Simulation summary

* reduced-density amorphous InGaZnO4 (ρ = 4.75 g cm⁻³), Zn atom (bonded to 4 O; to 5 O without the defect; 2.53 Å from the defect) at interstitial H (charge -1; as a hydroxyl; nearest metals In at 2.5 Å, Zn at 2.5 Å, In at 2.8 Å, Ga at 2.9 Å and In at 3.0 Å): r2SCAN meta-GGA (remark: such values missed their lab check; a learned potential made the glass; metals trap two of the electrons, and in HSE06 such forms are almost never as stable as charge +1) QCC C_Q for Zn-67 -21.0 MHz, electric-field-gradient (EFG) asymmetry η 0.69